Within PBEsol+D3, AlGaN2 (No. 31) is found to have a mean atomic volume of 11 Å³ per atom.

Within PET-MAD-S 1.6 (machine-learned potential), RbBaInP2 (P-4m2) is found to have a mean atomic volume of 41 Å³ per atom.